Simulation summary

SrRhIrGe2 [P4/nmm]
functional: r2SCAN
reflectance at 450 nm: 52 %
reflectance at 550 nm: 52 %
reflectance at 633 nm: 61 %
reflectance at 650 nm: 62 %

TaO [Pm-3m, #221]
functional: r2SCAN
reflectance at 450 nm: 54 %
reflectance at 550 nm: 45 %
reflectance at 633 nm: 51 %
reflectance at 650 nm: 49 %

Al16Pd9La2 [Immm, #71]
functional: r2SCAN
reflectance at 450 nm: 49 %
reflectance at 550 nm: 52 %
reflectance at 633 nm: 56 %
reflectance at 650 nm: 57 %

La6Sb2PSe3 [C2/m, #12]
functional: r²SCAN+rVV10
reflectance at 450 nm: 29 %
reflectance at 550 nm: 28 %
reflectance at 633 nm: 24 %
reflectance at 650 nm: 23 %

V4Mn3Fe [Pmmm]
functional: r2SCAN
reflectance at 450 nm: 49 %
reflectance at 550 nm: 48 %
reflectance at 633 nm: 48 %
reflectance at 650 nm: 48 %

Cu2Pd2P [Ccc2, #37]
functional: r2SCAN
reflectance at 450 nm: 47 %
reflectance at 550 nm: 47 %
reflectance at 633 nm: 47 %
reflectance at 650 nm: 47 %

Sc6CrSb2 [P-62m]
functional: r2SCAN
reflectance at 450 nm: 38 %
reflectance at 550 nm: 41 %
reflectance at 633 nm: 43 %
reflectance at 650 nm: 42 %

Au4Sb [Imma]
functional: r2SCAN
reflectance at 450 nm: 61 %
reflectance at 550 nm: 65 %
reflectance at 633 nm: 64 %
reflectance at 650 nm: 64 %

MgPt4CuAl2 [R-3m]
functional: r2SCAN
reflectance at 450 nm: 46 %
reflectance at 550 nm: 49 %
reflectance at 633 nm: 57 %
reflectance at 650 nm: 60 %

Mg2Ag5Au5 [C2/m]
functional: r2SCAN
reflectance at 450 nm: 56 %
reflectance at 550 nm: 83 %
reflectance at 633 nm: 87 %
reflectance at 650 nm: 88 %

AlHf4P [P4/mcc, #124]
functional: r2SCAN
reflectance at 450 nm: 50 %
reflectance at 550 nm: 52 %
reflectance at 633 nm: 52 %
reflectance at 650 nm: 53 %

Al2Ga2ScLa [P-3m1, #164]
functional: r2SCAN
reflectance at 450 nm: 52 %
reflectance at 550 nm: 55 %
reflectance at 633 nm: 55 %
reflectance at 650 nm: 56 %